Simulation summary

Q: What does PBE give for Fe4B3 (001) [C2/c, monoclinic] (slab thickness = 7.5 Å)?
A: The mean distance to the nearest neighbour is 1.932 Å, the distance between the film's outermost nuclei is 6.427 Å and the shortest distance between two atoms is 1.801 Å.

Task: estimate the PET-OMAD-S (machine-learned potential) result for Ti2SiGe [C2/m, monoclinic] (remark: without LO-TO splitting).
Answer: top optical phonon 375 cm⁻¹

Task: estimate the PBE+D3 result for 6R-CaSi2 (11-20) (slab thickness = 9.7 Å) (remark: doubtful: it includes the strain energy of another functional's geometry).
Answer: surface energy 1.14 J/m²

Task: estimate the PBEsol result for silver substituting for cadmium (Ag_Cd) (site 2 of 2) in ZnCdO2 [P3m1, trigonal] (site fraction 1/8).
Answer: substitution energy 2.70 eV